* an O vacancy near the interface of amorphous HfO2 on amorphous SiO2, 0.3 Å into the amorphous HfO2 from interface 1: r2SCAN (remark: one site in one model; a metastable level in HSE06; the same calculation in HSE06 missed its lab check) E(+1/0) − E_V, with E_V of amorphous HfO2 1.65 eV